Formula & Symmetry & Case & Method & Result \\
\hline
GaN$_2$Y$_3$ & No. 194 & - & DFT (r2SCAN) & volume 18.0 Å³ per atom \\
CdMn$_{15}$Sb$_{16}$Sr$_8$ & No. 8 & - & r²SCAN+rVV10 & volume 27.9 Å³ per atom \\
Ag$_4$Ga$_2$Sr & No. 139 & - & r²SCAN+rVV10 & shear modulus 22 GPa; Young's modulus 61 GPa \\
ThCu2Ge2 & I4/mmm & (103) surface & BEEF-vdW, on RPBE's structures & adsorption energy of OH by BEEF-vdW -1.41 eV; adsorption energy of Cl by BEEF-vdW -1.88 eV; adsorption energy of Cl less that of OH by BEEF-vdW -0.48 eV \\
Zr3Tc2In & P4/mmm & - & r²SCAN+rVV10 & density 8.50 g/cm³; energy above competing phases -14 meV/atom; cohesive energy 6.11 eV/atom; states at Fermi level 0.56 per eV per atom \\
calcium titanate (CaTiO$_3$) & No. 148 & ion: Cu, by: interstitial, directions: 1 & r²SCAN (on a learned potential's structures, which DFT didn't relax again where its forces were small, with any size correction from that potential's own relaxations) & migration barrier for interstitial Cu along the easiest path 1.607 eV \\
PrCd2Sn & P4/mmm & - & r²SCAN+rVV10 & bulk modulus 63 GPa \\
AgCa$_{11}$O$_{16}$Sr$_4$(100) slab & No. 139 & - & DFT (r2SCAN) & surface energy 0.65 J/m² \\
CrLiN$_4$Ti$_2$ & No. 74 & - & DFT-PBEsol & volume 8.8 Å³ per atom \\
K$_2$Se$_5$Th$_2$ & No. 64 & - & hybrid DFT (HSE06) & theoretical least direct gap 1.48 eV; theoretical band gap with spin-orbit coupling 1.25 eV \\
alpha-WB & I41/amd & - & DFT (r2SCAN) & surface energy of the lowest termination of the easiest face at the B-rich limit 2.72 J/m²; work function of the lowest termination of the easiest face at the B-rich limit 4.57 eV \\
Ba$_3$Cu$_2$O$_5$ & No. 71 & - & DFT (r2SCAN) & magnetic moment 0.00 μB per atom \\